First-principles data

Formula & Space group & System & Method & Result & observed \\
\hline
wurtzite zinc selenide & P6$_3$mc & - & PET-OMAD-S (machine-learned potential) & second-order elastic constant C$_{44}$ 24.67 GPa; Poisson's ratio (Hill) 0.303; longitudinal wave velocity of the polycrystalline aggregate 4.383 km s⁻¹; speed of sound (shear waves, polycrystal) 2.328 km s⁻¹; Debye temperature derived from elastic moduli 274.9 K & ZnSe (F-43m): longitudinal speed of sound = 4.37 km/s, transverse speed of sound = 2.46 km/s; ZnSe (sphalerite, F-43m): Poisson's ratio = 0.28 (CVD material), Debye temperature = 278 K (0 K) \\
ordered ZnS$_{0.5}$Te$_{0.5}$ & P3m1 & -1% isotropic strain within the (0001) plane & DFT (PBEsol) & calculated smallest direct gap 0.175 eV & - \\